Calculated properties

TASK gives a germanium vacancy (V_Ge) in the vicinity of the Ge(001)-SiO₂ interface (7.7 Å on the Ge side of interface 1, site bonded to 4 Ge atoms) (remark: one site in one model; not converged with the cell's size; the same calculation in HSE06 missed its lab check) an effective correlation energy U_eff at charge state 0 of 0.28 eV, an effective correlation energy U_eff at charge state -1 of 0.24 eV, an effective correlation energy U_eff at charge state -2 of 0.48 eV and an effective correlation energy U_eff at charge state -3 of 0.35 eV.
TASK gives an O vacancy decorated with 2 H atoms in the interfacial region of orthorhombic Hf₀.₅Zr₀.₅O₂(100) on amorphous SiO₂ (depth into orthorhombic Hf₀.₅Zr₀.₅O₂ from interface 1: 0.3 Å) (remark: one site in one model; its depth differs with its charge; the same calculation in HSE06 missed its lab check) a CTL (+2/0) relative to the o-Hf₀.₅Zr₀.₅O₂ VBM of 3.51 eV.
r2SCAN ΔSCF on r2SCAN+rVV10 geometries predicts that an O atom (in C2H3O2; bonded to C, and to C of the surface; one of 2 alike) of reacted acetic acid (split into C2H3O2 (on C) and H (on C)) on bare diamond(100), with symmetric dimers (2×1) (coverage 0.99 per nm²) (remark: not checked against measurements; other products may be lower) has an O 1s core-level shift (CLS) from the line of O bound to C in gas-phase AcOH of -0.69 eV, an initial-state term of ΔEB(O 1s) relative to O attached to C in AcOH gas of 1.67 eV and an electronic relaxation part of the oxygen 1s XPS shift, referenced to O attached to C in AcOH vapour of -2.36 eV.
ωB97M-V//ωB97X-D3(BJ) predicts that the gas-phase dissociative electron attachment e⁻ + MnCp(CO)(SMe2) → Mn(CO)(SMe2)⁻ (rearranged) + Cp (remark: not checked against measurements; spin-contaminated) has a thermodynamic energy threshold E_thr at 0 K of 0.52 eV.
optB88-vdW//rev-vdW-DF2 predicts that loss of H from Si₂H₆* giving SiH₃SiH₂* + H* on Si-terminated MnP-type RhSi(011), axes b < a < c, pre-dosed with 12.6 Si per nm² (periodic surface cell of 1.58 square nanometres) (remark: not checked against measurements; the search may have missed a lower arrangement of the layer) has a reaction energy at infinite separation of the adsorbed species of -0.75 eV.
PBEsol predicts that the band of the Hf-O stretch of OH bonded to two Hf (mixed with the bend of OH bonded to two Hf; 2 modes per cell) at the reacting site after the step O-H* + TaCl5 → O-TaCl4* + HCl on hydroxylated m-HfO₂(-111) with 2.3 terminal and 2.3 bridging OH groups per nm² (slab model with a cell area of 1.3 nm²) (remark: not checked against measurements; the product may have lower forms; less sure, as it couples to atoms that were held; rough, from few k-points) has an in-plane IR intensity per cell (x + y) of 87 km/mol.
PBEsol on HSE06 geometries predicts that Li on Ga's site next to N on O's site in β-Ga2O3 (C2/m) (charge 0, spin 1/2, on the O site with 3 Ga at a mean 1.91 Å and the Ga site with 6 O at a mean 2.00 Å, about C1 symmetry, nucleus: Li with 5 O at 1.94 to 2.22 Å, part of the defect, 2.98 Å from the atom with the most spin) has a ⁷Li Fermi contact coupling A_iso of -0.10 MHz, an axial component b of the ⁷Li hyperfine tensor (A∥ = A_iso + 2b) of 1.03 MHz, a quadrupole coupling constant χ(⁷Li) of -0.15 MHz and an integrated spin magnetization in the atom's Voronoi volume of 0.005 electrons.
r2SCAN molecular dynamics predicts that the recoil ejection of F from the surface of initially clean Ge(100)-p(2×2) (asymmetric dimers) with 0.8 HF/nm² added (single trajectory, topmost F bonded to 1 surface Ge atom and given 5.239 eV of kinetic energy along the outward normal, 1.28 nm² supercell, T = 0 K) has a restoring force on F at 7.73 fs of 3.07 eV/Å, a restoring force on F at 16.61 fs of 2.28 eV/Å, a restoring force on F at 27.11 fs of 1.52 eV/Å, a restoring force on F at 40.61 fs of 0.63 eV/Å and a restoring force on F at 55.61 fs of 0.34 eV/Å.
ωB97X-D3(BJ) gives the homogeneous gas-phase protolytic reaction between Mo(CH₃O)Cl₄ and CH₃OH producing Mo(CH₃O)₂Cl₃ and HCl a ΔrS(298 K, 1 bar) of -28.0 J/(mol K) and a ΔZPE of reaction of -8.8 kJ mol⁻¹.
ωB97X-D3(BJ) gives gaseous ScH(tBu)2 (name: bis(tert-butyl)hydridoscandium) a ZPVE of 6.650 eV.
RPBE gives NiSi₂ (nickel silicide) (Fm-3m, no. 225) (CaF2-type, under uniaxial tensile stress along [100]) (remark: past the first instability in r2SCAN) a true stress in tension at 40% strain of 22.3 GPa, a true stress in tension at 42.5% strain of 23.0 GPa, a true stress in tension at 45% strain of 23.7 GPa, a true stress in tension at 47.5% strain of 24.4 GPa, a true stress in tension at 50% strain of 25.0 GPa and a true stress in tension at 52.5% strain of 25.6 GPa.
r2SCAN+rVV10 predicts that tetragonal Hf₀.₅Zr₀.₅O₂:Sr,Ta (P42/nmc, 6.25% Sr and 12.5% Ta relative to all cations) (zero pressure, one Hf₁₃Zr₁₃Ta₄Sr₂O₆₄ SQS) (remark: the tetragonal cell is distorted, and is tetragonal only on average) has an average effective coordination number of Ta of 6.1, an average first-shell bond length of Ta of 2.014 Å, an average effective coordination number of Hf of 6.6, an average first-shell bond length of Hf of 2.130 Å, an average effective coordination number of Zr of 6.9 and an average first-shell bond length of Zr of 2.163 Å.